1. InAu5Sb2 (No. 11): WC (remark: doubtful: it includes the strain energy of another functional's geometry) E_f 0.07 eV per atom
2. FePtPdCu (No. 119), neutral Pd monovacancy, 32-atom cell, from the pure elements: mBEEF (remark: doubtful: it includes the strain energy of another functional's geometry) defect formation enthalpy ΔH_f 1.96 eV
3. La3CoAl3Si2 (No. 189), (10-10) face, 18.4 Å film: r2SCAN+rVV10 work function Φ 2.73 eV
4. InGaNAs (No. 25), neutral interstitial Ga, 32-atom cell: optPBE-vdW density of states N(E) averaged over approximately E_F ± 0.4 eV 0.161 states/eV per atom
5. cobalt chromate (No. 63), (110) face, 4.5 Å film: DFT-HSE06 largest on-site spin moment 2.692 μB
6. Ni5Ge (No. 65), (010) face, 5.2 Å film: PBEsol+SOC work function Φ 5.05 eV
7. Cd2HgTe3 (No. 31), (010) face, 13.8 Å film: DFT-HSE06 theoretical smallest direct gap 1.756 eV
8. W5As4 (No. 87), (110) face, 20.3 Å film: DFT-r2SCAN surface energy per unit area 1.08 J m⁻²